DFT results

crystal, space group, system, functional, remark, result
ZnCd2Mg2Te5, I-4m2, "neutral zinc monovacancy, 50 atoms/cell", HSE06, doubtful, total spin moment m_s of the cell 2 Bohr magnetons
LiLa2MoO6, P21/c, "S substituting for O (site 2 of 3), 1 in 24", r²SCAN, -, total spin moment m_s of the cell 4 Bohr magnetons; maximum site-projected spin moment 0.558 Bohr magnetons
HfPbK2Se4, P2/m, "neutral antisite potassium on the lead sublattice, 32 atoms/cell", r2SCAN+rVV10, doubtful, total spin moment m_s of the cell 0.000 Bohr magnetons; maximum site-projected spin moment 0.000 Bohr magnetons
NaH4AsO5, P21/m, "Sn substituting for As, 1 in 4", r2SCAN+D3(BJ), -, total spin moment m_s of the cell 1 Bohr magnetons; maximum site-projected spin moment 0.858 Bohr magnetons
Ba4P2S, I4_1/amd, "neutral barium monovacancy, 28 atoms/cell", r2SCAN+D3(BJ), -, total spin moment m_s of the cell 2 Bohr magnetons
ilmenite nickel titanium trioxide, R-3, "molybdenum-on-titanium substitution, 12.5% Mo doping", PBEsol, not the ground state, total spin moment m_s of the cell 14 Bohr magnetons; maximum site-projected spin moment 1.492 Bohr magnetons
Fr2CdSe2, Ibam, "Ga substituting for Cd, 1 in 6", r²SCAN, "doubtful: the moment doesn't fit the electron count, so bands are partly filled on this k-mesh", total spin moment m_s of the cell 0.889 Bohr magnetons; maximum site-projected spin moment 0.202 Bohr magnetons
TiPdGe, F-43m, "neutral Ge vacancy, 48-atom cell", PBEsol, -, total spin moment m_s of the cell 2 Bohr magnetons; maximum site-projected spin moment 0.231 Bohr magnetons
cinnabar-type mercury monoxide, -, "phosphorus-on-oxygen substitution, 1 of 12 replaced", r2SCAN+D3(BJ)-ATM, -, total spin moment m_s of the cell 1 Bohr magnetons; maximum site-projected spin moment 0.365 Bohr magnetons
Al4InP2As3, I-4m2, "titanium-on-indium substitution, 1 of 5 replaced", r2SCAN+rVV10, -, total spin moment m_s of the cell 1 Bohr magnetons; maximum site-projected spin moment 0.858 Bohr magnetons
NaK3P2O6F2, P-3m1, "neutral fluorine monovacancy, 42 atoms/cell", SCAN+rVV10, -, total spin moment m_s of the cell 1 Bohr magnetons; maximum site-projected spin moment 0.193 Bohr magnetons
Ge2N2O, Cm, "silver-on-germanium substitution, 1 of 12 replaced", TASK, -, total spin moment m_s of the cell 1 Bohr magnetons; maximum site-projected spin moment 0.377 Bohr magnetons
NiPt4, I4/m, "neutral interstitial oxygen atom, 30 atoms/cell", HISS, "doubtful: the cells may be in different spin or electronic states, so their differences needn't come from the stated change", total spin moment m_s of the cell 18.27 Bohr magnetons
zircon-type hafnium(IV) silicate, -, "rhenium-on-silicon substitution, 25% Re doping", PBEsol, -, total spin moment m_s of the cell 3 Bohr magnetons
Hf2LaNaO6, Imm2, "antimony-on-hafnium substitution, 1 of 8 replaced", mTASK, -, total spin moment m_s of the cell 1.001 Bohr magnetons; maximum site-projected spin moment 0.319 Bohr magnetons
dimagnesium silicate, Cmc2_1, "bismuth-on-magnesium substitution (4-fold site), 1 of 20 replaced", r2SCAN+D4, -, total spin moment m_s of the cell 1 Bohr magnetons; maximum site-projected spin moment 0.082 Bohr magnetons
lithium hexafluoroplumbate(IV), R3, "neutral fluorine monovacancy (site 2 of 2), 36 atoms/cell", r2SCAN+rVV10, -, total spin moment m_s of the cell 1 Bohr magnetons; maximum site-projected spin moment 0.181 Bohr magnetons
rhombohedral KNbO3, R3m, "Y substituting for Nb, 1 in 7", r²SCAN, -, total spin moment m_s of the cell 2 Bohr magnetons; maximum site-projected spin moment 0.223 Bohr magnetons
zinc blende ZnSe, F-43m, "iridium-on-zinc substitution, 1 of 16 replaced", LDA (VWN), -, total spin moment m_s of the cell 3 Bohr magnetons; maximum site-projected spin moment 1.333 Bohr magnetons
Al4CoRh3, P4/mmm, "lead-on-aluminum substitution (8-fold site), 1 of 16 replaced", PBEsol, doubtful, total spin moment m_s of the cell 1.481 Bohr magnetons
AlGa2InAs4, Pm, "neutral arsenic monovacancy (next to 2 Al, 1 Ga and 1 In), 32 atoms/cell", revTPSS, "doubtful: the moment doesn't fit the electron count, so bands are partly filled on this k-mesh", total spin moment m_s of the cell 0.664 Bohr magnetons; maximum site-projected spin moment 0.048 Bohr magnetons
Cd6MgSe3Te4, R3m, "indium-on-cadmium substitution (site 5 of 6), 1 of 18 replaced", r2SCAN+D4, "doubtful: the moment doesn't fit the electron count, so bands are partly filled on this k-mesh", total spin moment m_s of the cell 0.556 Bohr magnetons; maximum site-projected spin moment 0.128 Bohr magnetons
HgZn3Te4, R3m, "Bi substituting for Te (site 4 of 4), 1 in 16", PBEsol, "doubtful: the moment doesn't fit the electron count, so bands are partly filled on this k-mesh", total spin moment m_s of the cell 0.511 Bohr magnetons; maximum site-projected spin moment 0.071 Bohr magnetons
Ca2VO3, Immm, "N substituting for O (site 1 of 2), 1 in 24", AM05, -, total spin moment m_s of the cell 1 Bohr magnetons; maximum site-projected spin moment 2.367 Bohr magnetons
cuprous aluminum tetrabromide, P-42c, "tin-on-aluminum substitution, 1 of 4 replaced", HSE06, doubtful, total spin moment m_s of the cell 0.000 Bohr magnetons; maximum site-projected spin moment 0.000 Bohr magnetons
indium gallium zinc oxide, R3m, "rhodium-on-zinc substitution, 1 of 7 replaced", PBEsol, "doubtful: the moment doesn't fit the electron count, so bands are partly filled on this k-mesh", total spin moment m_s of the cell 1.406 Bohr magnetons; maximum site-projected spin moment 0.893 Bohr magnetons
Al4GaN5, Cm, "neutral nitrogen monovacancy (site 2 of 5), 50 atoms/cell", r2SCAN+D3(BJ), -, total spin moment m_s of the cell 1 Bohr magnetons; maximum site-projected spin moment 0.073 Bohr magnetons
Bi3SbSeTe5, Cm, "neutral Bi vacancy (site 2 of 3), 30-atom cell", optPBE-vdW, "doubtful: the moment doesn't fit the electron count, so bands are partly filled on this k-mesh", total spin moment m_s of the cell 0.522 Bohr magnetons; maximum site-projected spin moment 0.073 Bohr magnetons
VZr3Te8, R-3m, "arsenic-on-tellurium substitution (next to 1 V and 2 Zr), 1 of 16 replaced", HSE06+D3(BJ), -, total spin moment m_s of the cell 2.24 Bohr magnetons; maximum site-projected spin moment 2.023 Bohr magnetons
ZrSHCl, R3m, "neutral Cl interstitial, 28-atom cell", DD-RSH-CAM, doubtful, total spin moment m_s of the cell 0.250 Bohr magnetons; maximum site-projected spin moment 0.079 Bohr magnetons
stannite-type HgCu2SiTe4, -, "bismuth-on-mercury substitution, 1 of 5 replaced", mBEEF, -, total spin moment m_s of the cell 0.946 Bohr magnetons; maximum site-projected spin moment 0.201 Bohr magnetons
CoAuS2, R-3m, "nickel-on-cobalt substitution, 1 of 7 replaced", r²SCAN, -, total spin moment m_s of the cell 1 Bohr magnetons; maximum site-projected spin moment 0.710 Bohr magnetons